## tetragonal copper dialuminide (CuAl2) (No. 140), free-standing (100) slab, 1.1 nm thick,, 11 atomic layers, Al termination on both faces, as-cut d12 = 1.09 Å to the subsurface Al layer, ordered N overlayer on the top face, coverage 3.5 atoms nm⁻²
PBEsol on rescaled r2SCAN geometries results
remark: not checked against measurements; partly reconstructed from the ideal cut
E_ads per N atom (vs. ½ N2, negative = exothermic, ZPE excluded): -1.07 eV